According to DFT-PBEsol, RbNaLi2Se2 (P4mm) has a G_VRH of 11.97 GPa, a VRH-averaged elastic modulus E of 30.26 GPa, an elastic stiffness c11 of 53.47 GPa, an elastic stiffness c12 of 4.37 GPa and an elastic stiffness c13 of 14.45 GPa.

At the PBEsol+DMFT level, NiYB2 (Amm2) (+0.75% uniaxial strain along [100]) shows a largest paramagnetic-state d-shell local moment at long times of 0.070 μ_B, a maximum short-time (τ = 0) d-shell moment of 1.072 μ_B and a m*/m_band of 1.098.

At the N12 level, TiNbMoZn (P4mm) shows a formation enthalpy of -0.1 eV/atom.

According to HSE06+BSE, ZnMg3Se4 (Amm2) (-2% biaxial strain in the (010) plane) has an index of refraction at 589 nm (excitons included) of 2.453.

According to DFT-HSE06, VTaSi2Sb2 (P4mm) has a calculated bandgap of 0.0 eV.

According to optB86b-vdW, Na2TiCrS4 (P2/m) (remark: doubtful: it includes the strain energy of another functional's geometry) has a formation enthalpy of -1.3 eV/atom.

At the GW (G0W0@HSE06) level, BiIn2SbS6 (Pmn21) (+0.75% biaxial strain in the (100) plane) shows a calculated min. direct gap of 2.724 eV.

According to vdW-DF2, RbKPdBr2Cl2 (P2/m) has a Γ-point frequency of the computational cell's topmost phonon branch of 280.5 1/cm and an enthalpy of mixing ΔH_mix from the Pmmm end members RbKPdBr4 and RbKPdCl4 of -3.203 meV atom⁻¹.

According to DFT-r2SCAN, RbKAgAs (P21/m) has an εs of 10.

According to DFT-r2SCAN, CdZr2C (P63/mmc) (on the lattice of Zr2InC) has a calculated bandgap of 0.0 eV.

At the r²SCAN+D3(BJ)-ATM level, TlRbS (R3m) shows a formation enthalpy of -0.9 eV/atom.

According to PBEsol+D3, BiAlF6 (R-3) (remark: doubtful: it relaxed to a cell whose proportions differ from the given one's by over 8%) has an average volume per atom of 13 Å^3/atom.